When interstitially incorporated H close to where an amorphous SiO2 film meets a single layer of MoS2 (0.4 Å into monolayer MoS2 from interface 2, bonded to 1 O in charge state +1 and to 1 S in charge state -1) is calculated with TASK (remark: one site in one model; a metastable level in HSE06; includes a wider rearrangement of the stack; the same calculation in HSE06 missed its lab check), the (+1/0) charge transition level above the VBM of monolayer MoS2 is 1.69 eV.
When interstitially incorporated O close to where an amorphous HfO2 film meets a single layer of MoS2 (charge-dependent bonding (+1: 1 Hf + 1 O, -2: 3 Hf), 3.7 Å within a-HfO2 from interface 2) is calculated with TASK (remark: one site in one model; a metastable level in HSE06; the defect moves or rebonds away from this site; not converged with the cell's size; its depth differs with its charge; the same calculation in HSE06 missed its lab check), the (0/-1) charge transition level above the VBM of monolayer MoS2 is 1.56 eV.
We ran HSE06+D3(BJ) on an O vacancy near the interface between amorphous Al2O3 and monolayer MoS2, Al2O3 on top (at a depth of 1.5 Å in amorphous Al2O3 from interface 1, 3-fold coordinated by Al) (remark: one site in one model; one charge is only metastable; a charge may be bound only by the small cell; this method missed its lab check) and found that its (+1/0) charge transition level above the VBM of monolayer MoS2 is 2.23 eV, its ε(+1/0) below the CBM of monolayer MoS2 is -0.11 eV, its +1/0 trap level above the valence band edge of amorphous Al2O3 is 2.84 eV and its E_c − E(+1/0), amorphous Al2O3 is 2.60 eV.